DFT results

We ran MGGAC on Hf5Ir (space group Cmmm, no. 65) (pressurized to 4 GPa) and found that its density of states within about 0.2 eV of the Fermi level is 1.082 states/eV per atom.
When V2NbGe2 (space group P4/mbm, no. 127) is calculated with HSE06, the density of states within about 0.2 eV of the Fermi level is 0.515 states/eV per atom.
We ran vdW-DF-C09 on V2Sb (space group I4/mmm, no. 139) and found that its density of states within about 0.2 eV of the Fermi level is 0.942 states/eV per atom and its mean Fermi velocity is 3.141 10⁵ m/s.
We ran HSE06 on Sr3Al2Sn4 (space group C2/m, no. 12) and found that its density of states within about 0.2 eV of the Fermi level is 0.067 states/eV per atom.
We ran AM05 on Sc4Sn3Ge (space group Pmm2, no. 25) (under uniaxial strain of -3% in the [001] direction) and found that its density of states within about 0.2 eV of the Fermi level is 0.594 states/eV per atom.
We ran r²SCAN on ZrAgGe2 (space group P4/nmm, no. 129) and found that its density of states within about 0.2 eV of the Fermi level is 0.400 states/eV per atom, its shear modulus (Hill average) is 65.07 GPa, its Young's modulus (Hill average) is 164.4 GPa, its elastic constant C11 is 197.5 GPa, its elastic constant C12 is 97.22 GPa and its elastic constant C13 is 75.97 GPa.
We ran r²SCAN on RuPtCoAl3 (space group P4mm) (-3% biaxial strain in the (001) plane) and found that its density of states within about 0.2 eV of the Fermi level is 0.356 states/eV per atom, its spin polarisation near the Fermi level is 22.42 % and its largest spin moment on one atom is 0.624 μB.
When Sc2AlCo3 (space group R-3m, no. 166) is calculated with HSE06 (remark: doubtful: it relaxed to a cell whose proportions differ from the given one's by over 8%), the density of states within about 0.2 eV of the Fermi level is 0.415 states/eV per atom, the shear modulus (Hill average) is 45.79 GPa, the Young's modulus (Hill average) is 124.1 GPa, the elastic constant C11 is 237.5 GPa, the elastic constant C12 is 69.05 GPa and the elastic constant C13 is 105.0 GPa.
We ran HSEsol on tetragonal TaRu and found that its density of states within about 0.2 eV of the Fermi level is 0.658 states/eV per atom and its mean Fermi velocity is 7.678 10⁵ m/s.
We ran r²SCAN on W2Co3Ag3 (space group Amm2, no. 38) and found that its density of states within about 0.2 eV of the Fermi level is 0.964 states/eV per atom.
We ran PBEsol on FePt2Ag (space group P4/mmm, no. 123) (lattice parameters set to FePt2Zn values) and found that its density of states within about 0.2 eV of the Fermi level is 0.660 states/eV per atom, its mean Fermi velocity is 4.936 10⁵ m/s, its spin polarisation near the Fermi level is -28.11 %, its largest spin moment on one atom is 2.865 μB, its magnetocrystalline anisotropy (positive for an easy axis) is 0.895 meV/atom and its magnetocrystalline anisotropy per volume (positive for an easy axis) is 10.45 MJ/m³.
We ran LDA+U on Na2Zn2GeSn (space group P-6m2) (remark: doubtful) and found that its density of states within about 0.2 eV of the Fermi level is 0.343 states/eV per atom.
When NbMnCoPt (space group Pmmm, no. 47) is calculated with PBEsol+SOC, the density of states within about 0.2 eV of the Fermi level is 0.839 states/eV per atom, the largest spin moment on one atom is 1.911 μB and the largest orbital moment on one atom, in size is 0.059 μB.
We ran PBEsol on Sn2GePb (space group P-6m2, no. 187) and found that its density of states within about 0.2 eV of the Fermi level is 0.204 states/eV per atom.
We ran r2SCAN+SOC on Zr2CoNi3Ge3 (space group Amm2, no. 38) (ε_biax = -1% in the (001) plane) and found that its density of states within about 0.2 eV of the Fermi level is 0.596 states/eV per atom, its energy relative to the unstrained cell is 3.179 meV/atom and its mean in-plane stress, positive in tension is -3.635 GPa.
We ran r²SCAN on Sc6AlSn (space group P4/mmm, no. 123) (strained +3% in shear between [001] and [100]) and found that its density of states within about 0.2 eV of the Fermi level is 1.693 states/eV per atom, its energy relative to the unstrained cell is 3.357 meV/atom and its shear stress is 1.552 GPa.
When CuGeF6 (space group R-3, no. 148) is calculated with PBEsol, the density of states within about 0.2 eV of the Fermi level is 0.556 states/eV per atom, the spin polarisation near the Fermi level is -100 % and the largest spin moment on one atom is 0.773 μB.
We ran LDA on RuRhNi3Al5 (space group P4mm, no. 99) and found that its density of states within about 0.2 eV of the Fermi level is 0.441 states/eV per atom.
When Mo3As (space group Pm-3n) (on the lattice of Cr3As) is calculated with r²SCAN, the density of states within about 0.2 eV of the Fermi level is 0.426 states/eV per atom.
We ran r²SCAN on Ru2FeNiAl4 (space group P4mm, no. 99) and found that its density of states within about 0.2 eV of the Fermi level is 0.501 states/eV per atom, its spin polarisation near the Fermi level is -29.86 % and its largest spin moment on one atom is 2.199 μB.
When cobalt monoboride (space group Pnma, no. 62) is calculated with WC (remark: doubtful: the average over energy may be far from the value at the Fermi level itself, and can even change the other way), the density of states within about 0.2 eV of the Fermi level is 0.210 states/eV per atom.
When CoCu2Al3 (space group P-3m1) is calculated with vdW-DF-C09, the density of states within about 0.2 eV of the Fermi level is 0.289 states/eV per atom.
When a 2D form of Zr4Se3Te5 is calculated with PBEsol, the density of states within about 0.2 eV of the Fermi level is 0.284 states/eV per atom.
We ran PBEsol on TiNiAl6 (space group C2/m) and found that its density of states within about 0.2 eV of the Fermi level is 0.419 states/eV per atom.
When MoPtAu (space group Cmmm) is calculated with HISS, the density of states within about 0.2 eV of the Fermi level is 0.508 states/eV per atom, the shear modulus (Hill average) is 90.40 GPa, the Young's modulus (Hill average) is 240.8 GPa, the Poisson's ratio (Hill average) is 0.332, the longitudinal speed of sound in a polycrystal is 4.559 km/s and the transverse speed of sound in a polycrystal is 2.288 km/s.
When Nb2Mn3Al (space group P4/mmm, no. 123) (lattice parameters set to V2Mn3Al values) is calculated with r2SCAN-L, the density of states within about 0.2 eV of the Fermi level is 0.736 states/eV per atom, the spin polarisation near the Fermi level is -54.91 % and the largest spin moment on one atom is 1.418 μB.
We ran LDA+SOC on SrPd3Cu2 (space group P6/mmm, no. 191) (lattice parameters set to SrPd3Au2 values) and found that its density of states within about 0.2 eV of the Fermi level is 0.408 states/eV per atom.
When UFe4Si4 (space group I4/m, no. 87) (biaxially strained by +3.6% in the (001) plane, cell otherwise fixed) is calculated with HISS (remark: not the ground state), the density of states within about 0.2 eV of the Fermi level is 0.197 states/eV per atom, the spin polarisation near the Fermi level is -19.25 % and the largest spin moment on one atom is 2.046 μB.
We ran r2SCAN+D3(BJ) on L12 TaIr3 and found that its density of states within about 0.2 eV of the Fermi level is 0.311 states/eV per atom and its mean Fermi velocity is 6.677 10⁵ m/s.
When HfFeRhAl (space group F-43m) is calculated with PBEsol, the density of states within about 0.2 eV of the Fermi level is 0.095 states/eV per atom, the shear modulus (Hill average) is 110.4 GPa, the Young's modulus (Hill average) is 280.4 GPa, the elastic constant C11 is 359.0 GPa, the elastic constant C12 is 125.7 GPa and the elastic constant C44 is 106.4 GPa.
When In2Bi3Sb (space group P-6m2, no. 187) (under uniaxial strain of -1.5% in the [0001] direction) is calculated with SCAN (remark: doubtful: the k-mesh, or the interpolation on it, may be too coarse), the density of states within about 0.2 eV of the Fermi level is 0.509 states/eV per atom.
When Au2PdSn4 (space group R-3m, no. 166) is calculated with MS-PBEl, the density of states within about 0.2 eV of the Fermi level is 0.423 states/eV per atom.